First-principles data

NaLi3H8N4 (space group C2) (external pressure of 1.5 GPa) was studied in r2SCAN (remark: without LO-TO splitting), where its highest zone-center phonon equals 3506 cm⁻¹. Ca2TiGeN4 (space group I-4) (-3% equibiaxial strain in (001)) was studied in PBEsol, where its lattice constant a equals 5.212 Å, its lattice constant c equals 8.161 Å, its density equals 3.845 g/cm³, its mean distance to the nearest neighbour equals 2.000 Å, its shortest distance from Ti to its first shell of neighbours equals 1.909 Å and its longest distance from Ti to its first shell of neighbours equals 1.909 Å. SnGe6Pb (space group P3m1) (+2.25% equibiaxial strain in (0001)) was studied in LDA, where its lattice constant a equals 4.236 Å, its lattice constant c equals 13.56 Å, its density equals 6.000 g/cm³, its mean distance to the nearest neighbour equals 2.527 Å, its shortest distance from Sn to its first shell of neighbours equals 2.606 Å and its longest distance from Sn to its first shell of neighbours equals 2.648 Å. A sheet of GaTe (+1.5% biaxial strain in its plane) was studied in PBE+D3(BJ) (remark: without LO-TO splitting), where its highest zone-center phonon equals 277 cm⁻¹. zinc-blende SiGe (space group F-43m) (+1.6% biaxial strain in the (001) plane) was studied in PBEsol, where its density equals 3.861 g/cm³, its mean distance to the nearest neighbour equals 2.414 Å, its shortest distance from Ge to its first shell of neighbours equals 2.414 Å, its longest distance from Ge to its first shell of neighbours equals 2.414 Å and its strain normal to the (001) plane equals -1.220 %. CuInSSe (space group Pmm2) was studied in PET-MAD-S 1.6 (machine-learned potential), where its formation energy equals -0.60 eV per atom. Within PET-OMat-S (machine-learned potential), HgBa2Ca2Fe3O8 (space group P4/mmm) is found to have a volume of 16.2 Å³ per atom. Within PBE+U, Ca4Mn3O10 (space group I4/mmm) is found to have a lattice constant a of 3.785 Å and a lattice constant c of 26.83 Å.